{"compound": "MoSi2", "system": "ledge along [001] on the (110)-oriented surface, C11b, no reconstruction, single-height step", "method": "r²SCAN+rVV10 on rescaled PBEsol geometries", "remark": "this method missed its lab check", "line energy of an isolated step (extrapolated from terraces 4.5 to 11.3 Å wide) [meV/Å]": 154.1}